Experiment gives CoO (Fm-3m) an ordered moment of 3.8 μB (for Co, bulk).
Task: estimate the r²SCAN+SOC result for cobalt oxide (CoO) (P63mc) (remark: not the ground state).
Answer: largest single-site spin moment (m_max) 2.559 μB and magnitude of the largest atomic orbital magnetic moment 0.089 μB

Task: estimate the HSE06+D3(BJ) result for vanadium tin selenide (VSn3Se8) (P-3m1) (-2.25% isotropic strain within the (0001) plane).
Answer: largest single-site spin moment (m_max) 1.437 μB

Q: What does DFT (PBEsol) give for MnBO3 (R-3c)?
A: The largest single-site spin moment (m_max) is 3.732 μB.